When rhombohedral Ga$_{3}$AlSc$_{4}$O$_{12}$ (space group R3) is calculated with DFT-PBE (remark: doubtful: it includes the strain energy of another functional's geometry), the energy of mixing from ScAlO3 and ScGaO3 in the R32 structure is 0.153 meV/atom.